crystal; symmetry; case; functional; remark; result; lab value
ordered InSe0.5S0.5; Pm, No. 6; two-dimensional crystal, 1 layer; HSE06; -; calculated smallest direct gap 2.663 eV; -
Si2CSn; I-42d, No. 122; -; PBEsol; -; "shear modulus (Hill average) 68.81 GPa; Young's modulus (Hill average) 172.0 GPa; elastic constant C11 194.7 GPa; elastic constant C12 64.01 GPa; elastic constant C13 89.54 GPa; elastic constant C33 155.4 GPa"; -
As2Se3; -; sheet; WC; -; electron affinity 3.8 eV; -
perovskite LaScO3; -; -; MACE-MPA-0 (machine-learned potential); -; formation energy -3.7 eV/atom; -
Si3Ge2Sn (100); Imm2, No. 44; 4.1 Å film, hydrogen-capped; HSE06; -; calculated band gap 2.3 eV; -
zinc-blende CdO (110); -; 5.4 Å film; PBE+D3; -; surface energy 1.1 J/m2; CdO (Fm-3m): mean surface energy 0.5 J/m² (rough surface enthalpy from heat of dissolution of powder, heat of solution calorimetry)
LiPbOI; C2/m, No. 12; -; PBE; -; "shear modulus (Hill average) 8.08 GPa; Young's modulus (Hill average) 20.94 GPa; Poisson's ratio (Hill average) 0.296; longitudinal speed of sound in a polycrystal 2.224 km/s; transverse speed of sound in a polycrystal 1.197 km/s"; -
face-centered cubic Mg (311); -; 8.1 Å film; PBEsol+D3(BJ); doubtful: it includes the strain energy of another functional's geometry; surface energy 1.0 J/m2; Mg (P63/mmc): mean surface energy 0.79 J/m²
half-Heusler YAuPb (110); -; 11.9 Å film; PBE; -; work function 3.9 eV; -
In3P2Sb; Imm2; -; PBE+D4; -; volume 29 Å³/atom; -
ordered Mg0.75Zn0.25O; Pm-3m, No. 221; neutral antisite Zn on the Mg sublattice, 32-atom cell; PBE0; -; "calculated widest gap near the Fermi level 4.794 eV; calculated gap between filled and empty levels 4.794 eV"; -
MoVS2Se2; P3m1, No. 156; -; PBE+D3(BJ); -; "lattice constant a 3.220 Å; lattice constant c 12.08 Å"; -